compound; symmetry; case; functional; remark; result
In4AlP4Sb; R3m; -; mBEEF; doubtful: the cell isn't fully relaxed; average volume per atom 26.3 Å³ per atom
CuAl6; I4/mmm; -2.25% biaxial strain in the (001) plane, other dimensions held; r²SCAN; -; "average nearest-neighbor distance 2.669 angstrom; minimum first-shell distance around Cu 2.563 angstrom; longest Cu–X distance (X = first-shell neighbor) 2.748 angstrom"
Mg6Zn4Se2TeS7; Pm; -; HSE06; -; calculated min. direct gap 1.981 eV
BaSrSe2O8; P-3m1; lattice parameters set to BaSrS2O8 values; DD-r2SCANH; -; calculated min. direct gap 8.221 eV